BLYP run on CsPt2Te3 [R-3m] finished: mean electron mass = 0.32 m_e